DFT results

With DFT-r2SCAN, we obtain for a regular Si-Si bond with added H near the interface of SiO2 on Si(001) (model 3) (1.6 Å into the Si from interface 1) (remark: one site in one model; the passivant doesn't stay bonded at the defect; the defect moves or rebonds away from this site; this method missed its lab check) a Si-H bond length (charge state 0) of 1.460 Å, a harmonic Si-H stretch wavenumber (charge state 0) of 2340 cm-1, an anharmonic Si-H stretch wavenumber (charge state 0) of 2278 cm-1, a harmonic Si-D stretch wavenumber (charge state 0) of 1683 cm-1 and an anharmonic Si-D stretch wavenumber (charge state 0) of 1651 cm-1.